Simulation summary

P63/mmc Ru2B3(10-10) on Pm-3m HoHg(110) | r2SCAN+rVV10 | work of separation 3.31 J/m² | shortest distance across 2.47 Å | contact potential 1.31 eV
P-4m2 CdZnTe2(100) [zincblende (110)] on P-4m2 InGaSb2(100) [zincblende (110)] | r2SCAN+rVV10 | work of separation 0.978 J/m² | shortest distance across 2.61 Å | interface dipole 0.0760 eV
SrHg(110) on NbO(100) | r2SCAN+rVV10 | work of separation 1.97 J/m² | shortest distance across 2.54 Å | contact potential -0.00949 eV
Sc₂Si₂O₇(010) on TlInTe₂(110) | r2SCAN+rVV10 | work of separation 0.485 J/m² | shortest distance across 2.53 Å | interface dipole -0.179 eV
Fe(110) on VTc(110) | r2SCAN+rVV10 | work of separation 5.22 J/m² | shortest distance across 2.36 Å | contact potential 0.227 eV
SrSb₂O₆(112̄0) on SrGeTeO₆(112̄0) | r2SCAN+rVV10 | work of separation 2.89 J/m² | shortest distance across 1.88 Å | interface dipole 0.118 eV
TiAl(101)–V-terminated 211 MAX-type V₂AlC(0001) interface | r2SCAN+rVV10 | work of separation 4.48 J/m² | work of adhesion (at most twice the metal's surface energy) 4.09 J/m² | contact angle 0 degrees | spacing 2.22 Å
Fm-3m Al(111) on P-62m CaAgAs(10-10) | r2SCAN+rVV10 (remark: this method failed a lab check: work of separation) | work of separation 1.65 J/m²
P-6m2 MoP(10-10) on I4/mmm TaNi2(112) | r2SCAN+rVV10 | work of separation 4.19 J/m² | shortest distance across 2.15 Å | contact potential 1.53 eV
FeNi₃(100) on Ba₃SiO₅(001) | r2SCAN+rVV10 (remark: this method failed a lab check: work of separation) | work of separation 1.26 J/m²
R-3m PdCoO2(0001) on R-3m Ba3Nb2O8(0001) | r2SCAN+rVV10 (remark: this method failed a lab check: work of separation) | work of separation 1.15 J/m²
KErTe₂(0001) on TiO₂(100) [P4₂/mnm], fit 2 | r2SCAN+rVV10 | work of separation 0.468 J/m² | shortest distance across 2.61 Å | interface dipole -3.46 eV
TiW(110) [bcc (110)] on MgF₂(110) | r2SCAN+rVV10 (remark: this method failed a lab check: work of separation) | work of separation 1.20 J/m²
NdCd(100) on ThTe(100), fit 4 | r2SCAN+rVV10 | work of separation 2.78 J/m² | shortest distance across 3.41 Å | contact potential 0.0496 eV
Zr₅Si₃(101̄0) on HfPdSn(110) | r2SCAN+rVV10 (remark: this method failed a lab check: work of separation) | work of separation 3.46 J/m²
Cmc21 K2S3(110) on Cmc21 Rb2S3(110) | r2SCAN+rVV10 | work of separation 0.543 J/m² | shortest distance across 3.16 Å | interface dipole 0.265 eV
InAs(110) on Te(101̄0) | r2SCAN+rVV10 | work of separation 0.538 J/m² | shortest distance across 2.67 Å | interface dipole -0.0712 eV
Ta(110)–rock salt-type KCl(110) interface | r2SCAN+rVV10 (remark: this method failed a lab check: a work of adhesion's change between two substrates) | work of separation 0.590 J/m² | work of adhesion (at most twice the metal's surface energy) 0.595 J/m² | contact angle 142 degrees
NiF₂(110) on CuInO₂(011̄2) | r2SCAN+rVV10 | work of separation 0.734 J/m² | shortest distance across 2.14 Å | interface dipole 1.08 eV
SrSi₆N₈(010) on hexagonal MoTe₂(0001) | r2SCAN+rVV10 | work of separation 0.330 J/m² | shortest distance across 3.26 Å | interface dipole 0.351 eV
Fm-3m NiO(100) on Cmcm SnSe(010) | r2SCAN+rVV10 | work of separation 0.998 J/m² | shortest distance across 2.67 Å | interface dipole 0.576 eV
HgF₂(100) on CaO(100), fit 2 | r2SCAN+rVV10 | work of separation 1.43 J/m² | shortest distance across 2.19 Å | interface dipole 2.81 eV
In(101) on YCu₅(0001) | r2SCAN+rVV10 | work of separation 2.29 J/m² | shortest distance across 2.71 Å | contact potential -0.637 eV
Im-3m Na(110) on I4/mcm Nb5Ge3(110), fit 3 | r2SCAN+rVV10 | work of separation 1.38 J/m² | shortest distance across 2.87 Å | contact potential -1.64 eV
InP(110) on B₆As(101̄1) | r2SCAN+rVV10 | work of separation 1.94 J/m² | shortest distance across 2.03 Å | interface dipole -0.761 eV
TaC(100) on HfSiS(001) | r2SCAN+rVV10 | work of separation 0.776 J/m² | shortest distance across 2.93 Å | contact potential -1.13 eV
RuSe₂(100) on orthorhombic BaTiO₃(100) | r2SCAN+rVV10 | work of separation 0.788 J/m² | shortest distance across 2.72 Å | interface dipole -0.734 eV
cubic ZnS(110) on c-BN(100), fit 2 | r2SCAN+rVV10 | work of separation 1.19 J/m² | shortest distance across 1.81 Å | interface dipole 0.763 eV
MgS(100) on MnTiO₃(0001) | r2SCAN+rVV10 | work of separation 0.704 J/m² | shortest distance across 2.13 Å | interface dipole 0.663 eV
Zr₃AlN(001) on MgCN₂(011̄2) | r2SCAN+rVV10 (remark: this method failed a lab check: work of separation) | work of separation 1.14 J/m²
Si₂CN₄(100) on ZnP₂(001) | r2SCAN+rVV10 | work of separation 0.943 J/m² | shortest distance across 1.67 Å | interface dipole 0.952 eV
AcH₂(110) on ZnGeAs₂(101) | r2SCAN+rVV10 (remark: this method failed a lab check: work of separation) | work of separation 1.66 J/m²